Calculated properties

PBEsol run on rock salt magnesium oxide, vacancy on O's site, in the q = +2 charge state (remark: a lower structure may have been missed; this charge state may not be the stable one) finished: distance from the vacancy site to its 6 nearest Mg neighbors = 2.27 Å